Computed values

Calculations on a vanadium dopant on a Hf site in hafnon (HfSiO4) with r²SCAN yield a μ_V in the PAW sphere at defect charge state q = -2 of 2.66 μ_B.